{"compound": "cesium tetrafluoroaluminate (CsAlF₄)", "space_group": "P6̄2m", "method": "r²SCAN", "incompressibility [GPa]": 39}